the gas-phase reaction S(NEt2)2 → S(NEt2) + NEt2
functional: CCSD(T)//PBE0-D3(BJ)
remark: not checked against measurements
reaction enthalpy for bond cleavage at 298 K: 196.1 kJ mol⁻¹

non-crystalline In–Ga–Zn oxide with [In]:[Ga]:[Zn] = 4:2:3, Zn atom (neighbours O at 1.94, 1.96 and 2.24 Å; H at 1.61 Å; nearest metal Zn at 2.57 Å; 1.61 Å from the defect) at interstitial H (charge -1; as H on metal; nearest metals Zn at 1.6 Å, Zn at 2.0 Å, Ga at 2.5 Å, In at 3.2 Å and In at 3.2 Å)
functional: r2SCAN ΔSCF
remark: not checked against measurements; a learned potential made the glass; usually not the lowest form at this charge; without the cell's charged background, about 0.2 eV higher per unit of positive charge
Zn 2p core-level shift (CLS) from the mean Zn binding energy in the pristine film: 0.05 eV

amorphous SiO2 with 4.1 OH per 100 Å² of surface, reaction O-H* + Hf(NEtMe)4 → O-Hf(NEtMe)3* + HNEtMe (Hf(NEtMe)4 = tetrakis(ethylmethylamido)hafnium) at a full inhibitor layer of bis(dimethylamino)dimethylsilane (bound by SiMe2(NMe2)2 + H* → SiC4H12N* + C2H7N; 2.1 per nm²), less one molecule per cell,, surface cell area 1.45 nm²
functional: ωB97M-V//r2SCAN+rVV10
remark: not checked against measurements; one patch of a glass that a learned potential made; the reference layer relaxed to a lower form; the slab has a lower form
E_TS relative to the separated reactants: -0.74 eV
barrier height measured from the adsorbed state: 0.26 eV
reaction energy with the products still adsorbed, referenced to the separated reactants: -2.29 eV
ΔE_rxn (separated reactants → separated products): -1.57 eV

Si2Cl6 adsorbed on bare MgO(100), coverage 0.71 per nm², intact
functional: rev-vdW-DF2//r2SCAN+rVV10
remark: not checked against measurements; a bond of the surface opens
energy of adsorption, negative when adsorption is favorable: -1.48 eV

gas-phase dissociation iPrCp → C5H4 (SMILES [C]1C=CC=C1) + iPr, parent molecule: isopropylcyclopentadienyl radical
functional: ωB97M-V//ωB97X-D3(BJ)
remark: not checked against measurements
energy required to break the bond at T = 0 K: 4.36 eV

Ga2O3 (amorphous), Ga atom (bonded to 6 O; 3.47 Å from the defect) at an O vacancy holding one H (charge -1; as H on metal; the missing O was bonded to 3 Ga; nearest metals Ga at 1.3 Å, Ga at 1.6 Å, Ga at 2.6 Å, Ga at 3.5 Å and Ga at 3.5 Å)
functional: HSE06 on r2SCAN geometries
remark: such values missed their lab check; a learned potential made the glass; metals trap two of the electrons, and in HSE06 such forms are almost never as stable as charge +1
quadrupole interaction constant C_Q of the ⁷¹Ga nucleus: -7.8 MHz

amorphous ZrO2, reaction Zr-O + NH3 → Zr-NH2 + H-O of one molecule with one Zr-O bond, at one 2.02 Å bond picked as typical, with the attacked Zr bonded to 7 O, and the leaving O to 3 Zr at angles of 107° and 145° to the bond, in the product
functional: r2SCAN+rVV10
remark: a learned potential made the glass; other bonds change too; the attacked bond doesn't fully break
QTAIM charge of the attacked Zr center: 2.63 e
atoms-in-molecules (AIM) net charge of the leaving oxygen: -1.28 e
Bader charge on the N atom of the molecule: -1.40 e
atoms-in-molecules (AIM) net charge of the transferred hydrogen: 0.64 e

an O vacancy in amorphous In-Ga-Zn oxide (In:Ga:Zn = 3:1:2)
functional: r2SCAN meta-GGA
remark: a learned potential made the glass; not checked against measurements; the RPA puts such levels lower in energy; leaves out sites that trap nothing; some of its traps are shallow in r2SCAN, and may ionise in a larger cell
spread (1σ) of the +2/0 defect transition level over sites: 0.29 eV
site-to-site variation (standard deviation) of the +2/0 level, after any energetically favourable hop at each charge: 0.29 eV
σ_sites of the +2/0 transition level, both charges at a single site: 0.33 eV